We ran HSE06 on aluminum substituting for a threefold-coordinated silicon atom bonded to three nitrogen atoms close to the interface of SiO2 on Si3N4 (2.0 Å deep in a-Si3N4, measured from interface 1) (remark: one site in one model; a metastable level; the glass itself may hold the carrier; includes a wider rearrangement of the stack; involves a charge at which the stack's own anions bond to each other; this method missed its lab check) and found that its E(+2/+1) − EV, with EV of amorphous Si3N4 is 0.99 eV.